The (100) surface plane of ordered Mg₀.₇₅Zn₀.₂₅Se in P-43m (terminated by a half-occupied layer of Mg, with 2 Se beneath) was studied in r2SCAN+rVV10, where its tensile surface stress averaged over directions equals -0.4 N/m.
Within r2SCAN with HSE06 band edges, antisite Zn on the S sublattice in Zn₃P₂S₈ in P-4n2 (Wyckoff position 8i (0.02, 0.75, 0.86)) is found to have a zero phonon line (hole capture at charge 0) of 2.15 eV, a relaxation energy (hole capture at charge 0) of 1.39 eV, an emission peak if radiative (hole capture at charge 0) of 0.76 eV and an emission width at 300 K (hole capture at charge 0) of 0.64 eV.
Within r2SCAN+rVV10, a random solid solution of Ag₀.₁₂₅Cd₀.₈₇₅S in P6₃mc is found to have an energy of formation of -0.6 eV/atom.
Within r2SCAN, the (110) surface plane of Ho₂Ni₂Pb in Cmmm (Ho-terminated, with Ni beneath) is found to have a surface energy of 1.3 J/m2.